{"compound": "Ru2CuAl3", "space_group": "P4/nmm, tetragonal", "system": "(1 0 0) slab, 4.2 Å thick", "method": "r²SCAN+SOC", "density of electronic states g(E) within roughly 0.2 eV on either side of the Fermi level [states/eV per atom]": 0.650}
{"compound": "tolbachite (CuCl2)", "system": "isolated sheet, layer number N = 1", "method": "r²SCAN+D3(BJ)", "CBM depth below vacuum [eV]": 6.29}
{"compound": "AuGaS2", "space_group": "Cc", "system": "Ge substituting for Ga, 1 in 8", "method": "PBEsol", "total spin magnetic moment of the cell [μB]": 0.928, "max. atomic spin moment ms [μB]": 0.149}
{"compound": "Ta4AuC2As", "space_group": "P-6m2, hexagonal", "system": "Si substitutional on As, on 1 of 4 sublattice sites", "method": "MACE-MPA-0 (machine-learned potential)", "substitution energy [eV]": 0.06}
{"compound": "BaAuGe", "space_group": "P213, cubic", "system": "Al substitutional on Ge, on 1 of 8 sublattice sites", "method": "r2SCAN", "density of electronic states g(E) within roughly 0.4 eV on either side of the Fermi level [states/eV per atom]": 0.449}
{"compound": "ordered Cd0.6Zn0.4S0.4Te0.6", "space_group": "Imm2, orthorhombic", "system": "neutral Cd monovacancy (site 1 of 3), simulation box of 30 atoms", "method": "r2SCAN", "mean radial shift ⟨Δr⟩ of the defect's first neighbours (negative if inward) [Å]": -0.338, "maximum displacement of a host atom from its unrelaxed position [Å]": 0.729}
{"compound": "TiRhAs", "space_group": "P31m, trigonal", "system": "Mg substitutional on Ti, on 1 of 9 sublattice sites", "method": "SevenNet-0 (machine-learned potential)", "substitution energy [eV]": 0.46}
{"compound": "Au2AgZn4", "space_group": "R-3m", "system": "(0001) surface, 13.8 Å film", "method": "r²SCAN+SOC", "remark": "doubtful: it includes the strain energy of another functional's geometry", "γ_surf [J/m^2]": 0.94}